DFT results

compound	symmetry	system	method	mean atomic volume [Å^3/atom]
BaSr2RuSb2O6	P3m1	+2% biaxial strain in the (0001) plane	PET-MAD-S 1.6 (machine-learned potential)	16.6
tetragonal Al2 Co1 Cu1	I4/mmm	-	PET-OMAD-S (machine-learned potential)	12.0
Sc4Ni3In	R-3m	-	PET-OMat-S (machine-learned potential)	17.5
tetragonal C2 Lu1 Ni1	P4/nmm	-	r²SCAN	10.9
rhombohedral carbon diselenide	R-3c	at 1 GPa	PET-OMat-S+D3(BJ) (machine-learned potential)	26.0
monoclinic Cd5 Hg1 S3 Te3	Cm	(001)-plane biaxial strain: +0.8%	HSE	30.4
Ir2Ge3	C2/c	-	GGA-PBEsol	17.4
monoclinic As1 Hg1 In1	C2/m	-	GGA-PBEsol	23.4
trigonal Hg3 Se4 Te2 Zn3	P3m1	-	GGA-PBEsol	27.3
Au3VS3Te	R3m	-	GGA-PBEsol	24.8
monoclinic Nb2 Se10 Sn3	C2/m	-	rVV10	26.4
rhombohedral As3 Hg1 Zn4	R-3m	-	PET-OMAD-S (machine-learned potential)	19.6